First-principles data

C11H17CdCl2N3 (space group P-1, no. 2) | r2SCAN+rVV10 | hole mass (at 20° from [110]): 7.8 m_e | hole mass (at 11° from [1−10]): 9.9 m_e
barium zinc oxide (space group R-3m, no. 166) | r²SCAN | hole mass (in the ab plane): 2.3 m_e | hole mass (along c): 1.2 m_e
CuSe2Y (space group Pnma, no. 62) | r²SCAN | hole mass (along b): 0.60 m_e | hole mass (along c): 1.1 m_e | hole mass (along a): 1.3 m_e
Cs2Li2PuS4 (space group C2/m, no. 12) | r2SCAN+rVV10 | hole mass (along b): 0.68 m_e | hole mass (at 8° from a): 3.4 m_e | hole mass (at 8° from the normal to the ab plane): 24 m_e
PbCl6F2 (space group P-1) | r2SCAN+rVV10 | hole mass (along [110]): 0.55 m_e | hole mass (at 3° from the normal to the ab plane): 26 m_e
C3H7NO (space group P-1, no. 2) | r2SCAN+rVV10 | hole mass (at 8° from b): 1.9 m_e | hole mass (at 8° from the normal to the bc plane): 9.2 m_e
gallium sesquisulfide (space group C2/m, no. 12) | r2SCAN+rVV10 | hole mass (along b): 0.46 m_e | hole mass (at 21° from c): 5.7 m_e | hole mass (at 8° from [101]): 7.3 m_e
InNaO7P2 (space group P21/c, no. 14) | r²SCAN | hole mass (along c): 1.6 m_e | hole mass (along b): 4.2 m_e | hole mass (normal to the bc plane): 39 m_e
AsCrO6Zn (space group P42nm, no. 102) | r2SCAN+U | hole mass (in the ab plane): 1.8 m_e | hole mass (along c): 1.3 m_e
CoF8Ni3 (space group C222, no. 21) | r2SCAN+U | hole mass (along c): 31 m_e
O12P4Sb (space group P-1, no. 2) | r²SCAN | hole mass (at 4° from [101]): 5.8 m_e | hole mass (at 9° from [110]): 25 m_e
KNaPtF6 (space group P312) | r²SCAN | hole mass (in the ab plane): 23 m_e | hole mass (along c): 18 m_e
BiCu3Se3 (space group R-3, no. 148) | r²SCAN | hole mass (in the ab plane): 0.72 m_e | hole mass (along c): 2.2 m_e
K2SSe2Tl2 (space group C2/m, no. 12) | r2SCAN+rVV10 | hole mass (at 5° from the normal to the bc plane): 0.19 m_e | hole mass (along b): 1.1 m_e | hole mass (at 5° from c): 4.0 m_e
O6RuSr2Tl (space group C2/m, no. 12) | r²SCAN | hole mass (at 8° from the normal to the ab plane): 2.0 m_e | hole mass (along b): 2.2 m_e | hole mass (at 8° from a): 4.0 m_e
Ag2K2Se4Zr (space group C222, no. 21) | r2SCAN+rVV10 | hole mass (along b): 0.64 m_e | hole mass (along a): 1.3 m_e | hole mass (along c): 1.3 m_e
In2O5Sn (space group Pnma, no. 62) | r²SCAN | hole mass (along a): 4.6 m_e | hole mass (along b): 4.6 m_e | hole mass (along c): 7.1 m_e
MnGa2I2Br6 (space group C2/m) | r2SCAN+U+rVV10 | hole mass (along b): 1.7 m_e | hole mass (at 19° from a): 8.0 m_e | hole mass (at 19° from the normal to the ab plane): 19 m_e
copper(II) tantalate (space group P-1, no. 2) | r²SCAN | hole mass (at 9° from b): 2.0 m_e | hole mass (at 9° from the normal to the ab plane): 4.7 m_e
F7O5V4 (space group P1, no. 1) | r2SCAN+U | hole mass (at 2° from [1−10]): 7.0 m_e | hole mass (along [110]): 12 m_e
Ba7Ir(BO3)6 (space group R-3) | r²SCAN | hole mass (in the ab plane): 31 m_e | hole mass (along c): 37 m_e
BrH2Y (space group P-3m1, no. 164) | r2SCAN+rVV10 | hole mass (in the ab plane): 0.19 m_e
Cl8Na2SrZr (space group P2/m, no. 10) | r2SCAN+rVV10 | hole mass (at 5° from [101]): 0.83 m_e | hole mass (at 2° from [10−1]): 18 m_e
InMnS3Sc (space group Cmcm, no. 63) | r²SCAN | hole mass (along c): 0.48 m_e | hole mass (along a): 0.71 m_e | hole mass (along b): 0.74 m_e